According to RPBE, a Cl interstitial ($\mathrm{Cl_{i}}$) in cubic Fe in Im$\bar{3}$m, no. 229 (ferromagnetic host, a further low-energy position, chlorine adjacent to 5 iron atoms, 1.47 Å from the closest iron site of the undistorted lattice) has a Cl LVM energy (lowest of 3 modes, fixed host) of 32 meV, a Cl vibrational energy ħω (middle of three modes, frozen host lattice) of 51 meV and a highest vibrational mode energy ħω of Cl (host atoms fixed) of 54 meV. At the r²SCAN level, Cl trapped at a vacancy of Al in Ti2AlN in P63/mmc (Cl next to 3 Ti) shows a Cl LVM energy (lowest of 3 modes, fixed host) of 28 meV, a Cl vibrational energy ħω (middle of three modes, frozen host lattice) of 28 meV and a highest vibrational mode energy ħω of Cl (host atoms fixed) of 31 meV.